Pt₂Al₃ in P3̄m1, site-exchange disorder, long-range order parameter 0.75, where 1 is ordered and 0 random / DFT-PBEsol / typical dNN(Pt–Pt): 2.83 Å / typical shortest Pt–Al distance for each Pt atom: 2.47 Å / typical dNN(Al–Al): 2.76 Å
platinum monosilicide in Pnma, site-exchange disorder, long-range order parameter 0.90, where 1 is ordered and 0 random / DFT-PBEsol (remark: the perfect host distorts too) / typical dNN(Pt–Pt): 2.83 Å / typical shortest Pt–Si distance for each Pt atom: 2.41 Å / typical dNN(Si–Si): 2.80 Å